Computed values

1. SnGeSeTe (space group No. 166), ordered R-3m structure with 38% unlike-atom pairs: DFT (PBEsol) energy of formation -0.25 eV per atom
2. WInO4 (space group No. 65): AM05 (remark: doubtful: it includes the strain energy of another functional's geometry) energy of formation -1.80 eV per atom
3. Ba2SeH2 (space group No. 139): DFT (PBEsol) energy of formation -1.13 eV per atom
4. NiCo2Pd (space group No. 156): hybrid DFT (HSE06) (remark: doubtful: it includes the strain energy of another functional's geometry) energy of formation -0.06 eV per atom
5. Ni6Ga2Zn (space group No. 12): hybrid DFT (HSE06) (remark: doubtful: it includes the strain energy of another functional's geometry) energy of formation -0.17 eV per atom
6. ZrMoSn2S8 (space group C2/m): DFT (r2SCAN) energy of formation -0.77 eV per atom
7. Ni2Cu3 (space group No. 71): rev-vdW-DF2 (remark: doubtful: it includes the strain energy of another functional's geometry) energy of formation 0.01 eV per atom
8. VSn2Se6 (space group No. 12): rev-vdW-DF2 energy of formation -0.40 eV per atom